Relaxed structures from a DFT study of tricarbonyl(2,3-dimethylbutadiene)ruthenium adsorbed on amorphous HfO2 with 6.7 OH per nm²

They can include metastable forms and reference structures, such as a clean host or a free molecule. Learned potentials proposed many of the starting structures, and made any amorphous part.

A slab (C9H24Hf28O66Ru), relaxed in r2SCAN+rVV10 with the first 49 atoms held:
128
Lattice="11.0452 0 0 -0.3012 10.8186 0 0 0 34" pbc="T T F"
H 3.936 6.808 5
O 4.146 7.473 5.655
H 0.503 1.544 6.021
H 2.618 3.776 6.006
O 1.034 0.885 6.479
O 1.971 3.436 6.627
H 6.892 8.544 6.691
O 1.544 9.102 6.869
O 9.528 8.735 7.066
Hf 3.057 7.979 7.209
H 4.377 10.627 7.22
O 2.018 6.307 7.3
O 4.565 9.685 7.311
O 6.901 8.257 7.61
Hf -0.088 9.996 7.559
O 10.165 4.413 7.75
Hf 2.333 1.742 7.914
O 4.261 1.958 7.916
Hf 1.026 4.792 7.981
H 6.879 6.044 7.958
O 9.872 0.572 8.287
O 6.962 5.309 8.578
O 7.571 2.533 8.751
Hf 8.725 8.243 8.782
O 1.72 0.124 8.932
Hf 5.617 9.168 9.042
O 1.548 3.061 9.13
Hf 8.717 4.309 9.109
O 3.958 7.954 9.117
Hf 5.618 2.347 9.356
O 9.403 6.454 9.389
O 10.53 9.066 9.431
O 5.564 0.263 9.567
Hf 8.797 1.012 9.78
O 7.66 9.826 9.836
O 0.983 5.385 9.872
O 5.046 4.194 9.951
O 6.887 7.56 9.973
O 9.74 2.813 10.215
Hf 6.206 5.764 10.69
O 1.466 8.172 10.661
Hf 0.733 10.249 10.7
Hf -0.152 6.857 10.828
Hf 0.517 3.438 10.92
O 7.726 4.499 10.956
O 4.279 2.079 11.061
O 6.846 1.814 11.203
Hf 3.387 7.977 11.179
O 5.192 9.052 11.168
O 9.975 0.16 11.245
O 0.994 1.48 11.339
O 4.176 6.114 11.33
O 2.799 10.175 11.548
Hf 5.154 0.298 11.633
O 10.294 5.041 11.593
Hf 4.03 4 11.773
O 9.406 8.094 11.797
Hf 7.383 8.697 11.75
O 2.089 3.886 12.158
O 6.738 6.885 12.471
O 6.687 10.458 12.501
Hf 7.486 3.128 12.602
O 5.78 4.248 12.607
O 0.455 9.903 12.729
O 0.39 6.871 12.921
Hf 10.789 1.063 12.973
O 8.857 1.713 13.22
O -0.07 3.155 13.21
O 3.016 8.114 13.244
O 4.423 0.167 13.526
Hf 10.225 5.149 13.579
O 8.286 4.689 13.812
Hf 10.158 8.593 13.762
O 7.942 8.763 13.846
Hf 2.249 10.084 13.76
H 5.809 4.859 13.926
O 3.205 5.215 14.015
O 1.56 1.229 14.086
O 6.581 1.879 14.112
Hf 7.917 0.135 14.15
Hf 1.864 3.327 14.152
O 3.903 2.863 14.26
Hf 7.421 6.697 14.384
Hf 1.928 6.804 14.375
O 9.634 10.523 14.37
O 9.461 6.831 14.623
O 0.744 5.045 14.824
O 5.891 5.302 14.846
O 0.994 8.625 14.866
Hf 4.929 1.337 15.079
H 10.343 1.787 15.725
O 3.123 10.677 15.706
O 6.222 10.694 15.697
H 8.681 2.549 15.78
Hf 4.19 4.687 15.801
O 6.629 7.636 15.962
H 6.118 9.767 15.982
O 2.361 3.602 16.231
O 2.952 6.465 16.173
C 9.582 2.274 16.323
H 2.552 10.686 16.478
O 5.023 2.82 16.591
H 1.672 4.178 16.581
H 6.049 7.13 16.551
H 0.812 1.237 16.792
H 3.161 6.927 16.988
H 9.727 5.263 17.085
O 9.306 9.138 17.089
H 8.214 4.368 17.175
C 9.969 3.166 17.378
H 5.365 2.746 17.485
O 4.898 5.542 17.497
C 9.23 10.196 17.517
C 9.216 4.443 17.604
C 0.616 1.479 17.831
H 5.598 5.164 18.033
Ru 9.525 1.16 18.237
C 0.028 2.745 18.177
H 1.359 1.099 18.526
C 7.671 1.438 18.546
H 9.132 4.715 18.655
O 6.556 1.636 18.757
H 1.295 4.259 18.982
C 0.54 3.548 19.335
H 10.804 4.115 19.839
C 9.835 0.716 20.066
H 1.028 2.902 20.064
O 10.065 0.475 21.162

A slab (C9H24Hf28O66Ru), relaxed in r2SCAN+rVV10 with the first 49 atoms held:
128
Lattice="11.0452 0 0 -0.3012 10.8186 0 0 0 34" pbc="T T F"
H 3.936 6.808 5
O 4.146 7.473 5.655
H 0.503 1.544 6.021
H 2.618 3.776 6.006
O 1.034 0.885 6.479
O 1.971 3.436 6.627
H 6.892 8.544 6.691
O 1.544 9.102 6.869
O 9.528 8.735 7.066
Hf 3.057 7.979 7.209
H 4.377 10.627 7.22
O 2.018 6.307 7.3
O 4.565 9.685 7.311
O 6.901 8.257 7.61
Hf -0.088 9.996 7.559
O 10.165 4.413 7.75
Hf 2.333 1.742 7.914
O 4.261 1.958 7.916
Hf 1.026 4.792 7.981
H 6.879 6.044 7.958
O 9.872 0.572 8.287
O 6.962 5.309 8.578
O 7.571 2.533 8.751
Hf 8.725 8.243 8.782
O 1.72 0.124 8.932
Hf 5.617 9.168 9.042
O 1.548 3.061 9.13
Hf 8.717 4.309 9.109
O 3.958 7.954 9.117
Hf 5.618 2.347 9.356
O 9.403 6.454 9.389
O 10.53 9.066 9.431
O 5.564 0.263 9.567
Hf 8.797 1.012 9.78
O 7.66 9.826 9.836
O 0.983 5.385 9.872
O 5.046 4.194 9.951
O 6.887 7.56 9.973
O 9.74 2.813 10.215
Hf 6.206 5.764 10.69
O 1.466 8.172 10.661
Hf 0.733 10.249 10.7
Hf -0.152 6.857 10.828
Hf 0.517 3.438 10.92
O 7.726 4.499 10.956
O 4.279 2.079 11.061
O 6.846 1.814 11.203
Hf 3.387 7.977 11.179
O 5.192 9.052 11.168
O 9.973 0.163 11.248
O 0.994 1.482 11.34
O 4.179 6.116 11.336
O 2.797 10.181 11.549
Hf 5.152 0.297 11.631
O 10.29 5.043 11.593
Hf 7.38 8.695 11.749
Hf 4.038 3.988 11.793
O 9.405 8.097 11.792
O 2.087 3.919 12.15
O 6.745 6.884 12.473
O 6.691 10.461 12.493
Hf 7.492 3.136 12.595
O 5.797 4.27 12.607
O 0.454 9.906 12.727
O 0.388 6.877 12.919
Hf 10.787 1.062 12.975
O 8.858 1.72 13.23
O -0.07 3.154 13.199
O 3.009 8.117 13.244
O 4.445 0.131 13.531
Hf 10.233 5.155 13.578
Hf 10.155 8.598 13.747
O 8.297 4.683 13.833
O 7.937 8.764 13.846
Hf 2.25 10.088 13.763
H 5.816 4.868 13.93
O 3.216 5.238 14.031
Hf 7.908 0.146 14.142
O 1.559 1.227 14.075
O 6.575 1.889 14.094
O 3.897 2.857 14.136
Hf 1.862 3.326 14.13
Hf 7.432 6.7 14.389
Hf 1.918 6.812 14.378
O 9.624 10.519 14.373
O 9.47 6.838 14.62
O 0.76 5.031 14.804
O 5.896 5.311 14.853
O 0.988 8.637 14.863
Hf 4.906 1.379 15.043
H 9.433 2.882 15.652
O 3.11 10.736 15.708
O 6.228 10.744 15.712
Hf 4.186 4.739 15.807
H 10.87 1.779 15.911
O 6.684 7.63 15.992
H 6.098 9.821 15.997
O 2.434 3.519 16.197
O 2.937 6.492 16.174
C 9.979 2.238 16.333
H 2.822 0.002 16.463
O 5.093 2.878 16.549
H 7.985 3.816 16.641
H 6.107 7.129 16.59
H 1.732 3.969 16.684
H 5.935 2.983 17.008
H 3.075 6.931 17.017
H 8.613 10.137 17.125
H 10.313 10.59 17.108
C 9.262 1.426 17.283
O 4.882 5.607 17.497
C 9.651 0.002 17.562
O -0.089 6.073 17.621
C 8.002 3.474 17.672
C 10.668 4.989 17.846
C 8.213 2.081 17.99
H 5.467 5.154 18.106
Ru 10.089 3.213 18.308
H 7.341 4.021 18.339
H 6.583 0.834 18.531
H 9.394 10.601 18.629
C 0.715 2.367 18.696
O 1.687 1.792 18.887
C 7.391 1.381 19.028
H 7.966 0.66 19.607
H 6.937 2.097 19.714
C 9.73 3.587 20.146
O 9.475 3.792 21.244
